BeZnTe₂ in Pm, Pm-ordered, unlike-pair fraction 58% | DFT-r2SCAN | calculated E_gap 2.23 eV